DFT results

Calculations on Ru(cyclo[C(C(CH3)2)CHCHC(CH3)CHCH])(chd) adsorbed on Ru(10-11) (chd: 1,3-cyclohexadiene) with rev-vdW-DF2 (remark: this method missed its lab check) yield a formation energy (against Ru(s), CH4(g) and H2(g)) of 11.48 eV.